First-principles data

When WSTe/Mo0.5W0.5Te2 bilayer is calculated with r2SCAN+rVV10, the binding energy is 17.7 meV/Å², the spacing is 3.94 Å and the interface dipole is -0.0598 eV.
We ran r2SCAN+rVV10 on MoO3/Cu2WS4 bilayer (remark: unreliable, as it has next to no gap) and found that its binding energy is 9.79 meV/Å², its spacing is 2.99 Å and its interface dipole is 1.22 eV.
When SiH/HfNCl bilayer is calculated with r2SCAN+rVV10, the binding energy is 8.34 meV/Å², the spacing is 2.66 Å and the interface dipole is 0.0372 eV.
When MgAl2S4/SnS2 bilayer is calculated with r2SCAN+rVV10, the binding energy is 12.2 meV/Å², the spacing is 3.49 Å and the interface dipole is -0.0489 eV.
When ZrSe2 on ZrS2 is calculated with r2SCAN+rVV10, the binding energy is 13.7 meV/Å², the spacing is 3.33 Å and the interface dipole is -0.0156 eV.
When WSTe on GaS is calculated with r2SCAN+rVV10, the binding energy is 15.1 meV/Å², the spacing is 3.71 Å and the interface dipole is -0.0122 eV.
When WSSe on ZrS2 is calculated with r2SCAN+rVV10, the binding energy is 15.9 meV/Å², the spacing is 3.42 Å and the interface dipole is -0.122 eV.
We ran r2SCAN+rVV10 on MoTeS/Mo0.5W0.5Te2 bilayer and found that its binding energy is 18.0 meV/Å², its spacing is 3.56 Å and its interface dipole is 0.221 eV.